Simulation summary

| Crystal | Space group | Method | Result |
|---|---|---|---|
| Ni₅Co₃Cu₃ | Cm | GGA-PBEsol | average distance d_avg from Cu to the 12 nearest atoms 2.472 Å; average distance d_avg from Co to the 12 nearest atoms 2.467 Å |
| Ti₂W₁₀Al₃Cu | Fmm2 | r2SCAN meta-GGA | average distance d_avg from Cu to the 12 nearest atoms 2.760 Å |
| VCu3Ru5 | Imm2 | r2SCAN meta-GGA | average distance d_avg from Cu to the 12 nearest atoms 2.635 Å |
| PtCo2Cu2Al5 | C2/m | r2SCAN meta-GGA | average distance d_avg from Cu to the 12 nearest atoms 2.596 Å |
| Pt10CuAg | Cm | r2SCAN meta-GGA | average distance d_avg from Cu to the 12 nearest atoms 2.767 Å; average distance d_avg from Ag to the 12 nearest atoms 2.791 Å |
| NiAg2Cu4 | Cm | r2SCAN meta-GGA | average distance d_avg from Cu to the 12 nearest atoms 2.638 Å |
| CuPd₅Au₆In₄ | Fmmm | r2SCAN meta-GGA | average distance d_avg from Cu to the 12 nearest atoms 2.843 Å |
| Ti₈Cd₃Cu | C2/m | r2SCAN meta-GGA | average distance d_avg from Cu to the 12 nearest atoms 2.961 Å; average distance d_avg from Cd to the 12 nearest atoms 2.973 Å |
| Pd7CuAu | Cm | r2SCAN meta-GGA | average distance d_avg from Cu to the 12 nearest atoms 2.738 Å; average distance d_avg from Au to the 12 nearest atoms 2.771 Å |